First-principles data

r2SCAN+rVV10 gives a Cl atom (bonded to Hf; Cl-Hf 2.36 Å) of intact adsorbed HfCl4 on bare (010) face of beta-Ga2O3 (adsorbed at an areal density of 0.73/nm²) (remark: the surface is metastable, as it has a lower form; at best metastable, as a reacted form is lower; a bond of the surface opens) a height h above the top non-H atom of the adsorbate-free slab of 4.0 Å.
r2SCAN+rVV10 gives a Cl atom (bonded to W, and to Al of the surface; Cl-W 2.43 Å, Cl-surface Al 2.34 Å; one of 2 alike) of intact adsorbed WOCl4 on clean NiAl(110) slab (adsorbed at an areal density of 1.08/nm²) (remark: partly dissociated, with a bond stretched by over 18%) a height h above the top non-H atom of the adsorbate-free slab of 2.4 Å.
r2SCAN+rVV10 gives a C atom (in C5H2F6O2; bonded to 3 F and C; C-F 1.33 to 1.36 Å, C-C 1.54 Å) of reacted hexafluoroacetylacetone (enol) (inserted into a surface Si-Si bond) on Si(100)-(2×1) with the dangling bond of every dimer atom saturated by one F (adsorbed at an areal density of 0.85/nm²) (remark: other products may be lower) a height h above the top non-H atom of the adsorbate-free slab of 1.1 Å.
r2SCAN+rVV10 gives a Cl atom (in Cl4W; bonded to W, and to 2 Co of the surface; Cl-W 2.43 Å, Cl-surface Co 2.49 to 2.55 Å) of reacted WCl6 (split into Cl4W (on Co) and 2 × Cl (on Co)) on clean Co(0001) (adsorbed at an areal density of 1.19/nm²) (remark: other products may be lower) a height h above the top non-H atom of the adsorbate-free slab of 2.2 Å.
r2SCAN+rVV10 predicts that a C atom (in C5CrO5; bonded to O and Cr; C-O 1.15 Å, C-Cr 1.89 Å; one of 4 alike) of the adsorbed product of the step Cr(CO)6 → Cr(CO)5* + CO on α-cristobalite SiO2 (101) with silanol number α_OH = 4.9 nm⁻² (single silanols) (adsorbed at an areal density of 0.61/nm²) (remark: the product may have lower forms) has a height h above the top non-H atom of the adsorbate-free slab of 1.1 Å.
r2SCAN+rVV10 gives an F atom (in C4F6; bonded to C, and to Ti of the surface; F-C 1.38 Å, F-surface Ti 2.46 Å) of reacted hexafluorobutadiene (rearranged) on bare anatase-phase TiO2 (101) substrate (adsorbed at an areal density of 0.86/nm²) (remark: other products may be lower) a height h above the top non-H atom of the adsorbate-free slab of 1.4 Å.
r2SCAN+rVV10 gives a Cl atom (bonded to Si of the surface; Cl-surface Si 2.06 Å) of reacted Cl2 (split into 2 × Cl (on Si)) on (100)-oriented Si0.5Ge0.5 in the 2×1 dimer reconstruction with one chemisorbed Cl at every dimer atom (adsorbed at an areal density of 0.82/nm²) (remark: one random arrangement of the alloy; other products may be lower) a height h above the top non-H atom of the adsorbate-free slab of 0.1 Å.
r2SCAN+rVV10 gives a Cl atom (bonded to Si, and to Zr of the surface; Cl-Si 2.20 Å, Cl-surface Zr 2.71 Å) of intact adsorbed SiHCl3 on clean (-111)-oriented monoclinic ZrO2 surface (adsorbed at an areal density of 0.75/nm²) (remark: at best metastable, as a reacted form is lower) a height h above the top non-H atom of the adsorbate-free slab of 1.6 Å.
r2SCAN+rVV10 predicts that a C atom (bonded to 3 H and C; one of 3 alike) of intact adsorbed (2,4-dimethylpentadienyl)(ethylcyclopentadienyl)ruthenium on bare Mo(110) (coverage 0.89 per nm²) (remark: partly dissociated, with a bond stretched by over 18%) has a height h above the top non-H atom of the adsorbate-free slab of 4.7 Å.
r2SCAN+rVV10 predicts that a Cl atom (in Cl3Si; bonded to Si; Cl-Si 2.11 Å) of the adsorbed product of the step Si2Cl6 → SiCl3* + SiCl3* (SiCl3 = trichlorosilyl) on clean MgO(100) slab (adsorbed at an areal density of 0.71/nm²) (remark: the product may have lower forms) has a height h above the top non-H atom of the adsorbate-free slab of 4.8 Å.
r2SCAN+rVV10 gives an O atom (bonded to C; O-C 1.16 Å; one of 3 alike) of intact adsorbed Ni(CO)4 on clean Cu(111) (adsorbed at an areal density of 1.14/nm²) a height h above the top non-H atom of the adsorbate-free slab of 2.8 Å.
r2SCAN+rVV10 predicts that an F atom (in F4Mo; bonded to Mo; F-Mo 1.86 Å) of reacted MoF6 (split into F4Mo (on Hf and O) and 2 × F (on Hf)) on bare monoclinic HfO2(001) (coverage 0.95 per nm²) (remark: the surface is metastable, as it has a lower form; other products may be lower) has a height h above the top non-H atom of the adsorbate-free slab of 2.0 Å.
r2SCAN+rVV10 predicts that a Br atom (bonded to 3 Ir of the surface; Br-surface Ir 2.60 to 2.62 Å) of reacted SiBr4 (split into Br2Si (on Ir and O) and 2 × Br (on Ir)) on Ir(111) surface with a 1/4 ML (2×2) oxygen overlayer in fcc hollow sites (adsorbed at an areal density of 0.98/nm²) (remark: other products may be lower) has a height h above the top non-H atom of the adsorbate-free slab of 0.8 Å.